tetragonal KPtGa₆ [P4/nmm], (001) face, alternative slab cut; DFT (r2SCAN); surface energy σ: 0.79 J/m^2